Computed values

AlCuF4 (space group P-43m), at 6 GPa / DFT-PBEsol / mean electron effective mass: 0.51 electron masses
cadmium pyroarsenate (Cd2As2O7) (space group P-1) / r2SCAN-L / mean electron effective mass: 0.30 electron masses
Ba2OTe (space group P4/nmm), -2% biaxial strain parallel to (001) / DFT-PBEsol / mean electron effective mass: 0.34 electron masses
orthorhombic zinc germanium nitride (space group Pna21) / DFT-r2SCAN / mean electron effective mass: 0.19 electron masses
Al3B2N6Y (space group P3m1), at 10 GPa / rev-vdW-DF2 (remark: doubtful) / mean electron effective mass: 1.84 electron masses
CdH6Sr2 (space group P-3m1) / DFT (LDA) / mean electron effective mass: 0.33 electron masses
Br6KV (space group F-43m) / DFT-r2SCAN (remark: doubtful) / mean electron effective mass: 1.34 electron masses
CdCu2Se3SiTe (space group Cm) / PBEsol+U / mean electron effective mass: 0.10 electron masses
AgAuZnSiS4 (space group I-4) / HLE16 / mean electron effective mass: 0.30 electron masses
C8H6O4S2W (space group P-1) / optB86b-vdW / mean electron effective mass: 3.25 electron masses
GeSSnTe (space group Pm), [010] axis strained uniaxially by +1.5% / DFT-HSE06 (remark: doubtful) / mean electron effective mass: 0.30 electron masses
MgCdZnSe3 (space group P63mc) / GLLB-SC / mean electron effective mass: 0.14 electron masses
O5SeSn (space group C2/c) / optB88-vdW / mean electron effective mass: 0.58 electron masses
Ba2Al3GaSe8 (space group Pm) / N12 / mean electron effective mass: 0.56 electron masses
C4H3F2N (space group Pbca), at 3 GPa / DFT (LDA) / mean electron effective mass: 0.59 electron masses
C16H11N3 (space group P-1), at 3 GPa / rVV10 / mean electron effective mass: 4.05 electron masses